First-principles data

formula, case, functional, remark, result
khatyrkite (CuAl2), Li atom occupying a Cu lattice site, RPBE, not checked against measurements, "Ω_rel 1.8 Å³; strain derivative of the formation energy under tensile biaxial strain in the (001) plane -26 meV/%; strain coefficient of the formation energy for uniaxial stress along [100], tension positive -8 meV/%"
a single Ru adatom on Cu(100) under 3% of biaxial tension, -, transition-state theory on PBEsol with r2SCAN+rVV10's prefactor, "not checked against measurements; the adatom is metastable, as it's lower once it enters or rearranges the surface", single-path hopping rate in the most favorable direction at 25 °C 4.8e-05 s⁻¹; single-path hopping rate in the most favorable direction at 100 °C 0.12 s⁻¹; single-path hopping rate in the most favorable direction at 250 °C 880 s⁻¹; single-path hopping rate in the most favorable direction at 400 °C 120000 s⁻¹
Ir(111)-supported Ti4 cluster, unreacted with the surface, RPBE, the same calculation in r2SCAN+rVV10 missed its lab check, energy of the heaped or upright form less the flat-lying form 2.79 eV
gas-phase reaction Bi(NMe2)3 + NH3 → Bi(NH2)(NMe2)2 + HNMe2, -, ωB97M(2)//PBE0-D3(BJ), not checked against measurements; the barrier from the reactants' complex may be much higher, "enthalpy of activation at 298 K (one step, relative to separated reactants) 58.6 kJ/mol"